First-principles data

a free-standing (011) film of 12 cation layers cut from non-polar orthorhombic (Pbcn) HfO2, indexed on a 4.9 × 5.7 × 5.2 Å cell, bare
functional: r²SCAN+rVV10
remark: not checked against measurements
cation sublattice layer spacing L1–L2 (L1 at the surface, both faces averaged): 1.551 Å
cation sublattice layer spacing L2–L3 (L1 at the surface, both faces averaged): 1.952 Å
cation sublattice layer spacing L3–L4 (L1 at the surface, both faces averaged): 1.998 Å
cation sublattice layer spacing L4–L5 (L1 at the surface, both faces averaged): 1.882 Å
cation sublattice layer spacing L5–L6 (L1 at the surface, both faces averaged): 1.908 Å
cation sublattice layer spacing L6–L7 (L1 at the surface, both faces averaged): 1.949 Å

freestanding (001)-oriented Hf₀.₅Zr₀.₅O₂ thin film 6 cation layers thick, cut from the ferroelectric orthorhombic Pca2_1 phase, polar c axis, alternating Hf/Zr layers, bare surfaces named for the polarization before relaxation
functional: r²SCAN+rVV10
remark: not checked against measurements; the film left that phase as it relaxed, and what it became depends on the search
interlayer spacing between cation layers 1 and 2 (numbered from the positively polarized surface): 2.720 Å
interlayer spacing between cation layers 2 and 3 (numbered from the positively polarized surface): 2.635 Å
interlayer spacing between cation layers 3 and 4 (numbered from the positively polarized surface): 2.649 Å
interlayer spacing between cation layers 4 and 5 (numbered from the positively polarized surface): 2.653 Å
interlayer spacing between cation layers 5 and 6 (numbered from the positively polarized surface): 2.659 Å

a free-standing (100) film of 6 cation layers cut from polar orthorhombic (Pca21) ZrO2, polar axis c, with 1 HF taken up on each face per 26 Å² cell
functional: r²SCAN+rVV10
remark: not checked against measurements
cation sublattice layer spacing L1–L2 (L1 at the surface, both faces averaged): 2.648 Å
cation sublattice layer spacing L2–L3 (L1 at the surface, both faces averaged): 2.644 Å
cation sublattice layer spacing L3–L4 (L1 at the surface, both faces averaged): 2.643 Å

a free-standing (0001) film of 3 cation layers cut from wurtzite (P63mc) ZnO, 2×2 cell, with 1 × (O²⁻ added on the positive face and O²⁻ taken off on the negative face) per 36 Å² cell
functional: r²SCAN+rVV10
remark: not checked against measurements
interlayer spacing between cation layers 1 and 2 (numbered from the positively polarized surface): 2.600 Å
interlayer spacing between cation layers 2 and 3 (numbered from the positively polarized surface): 2.594 Å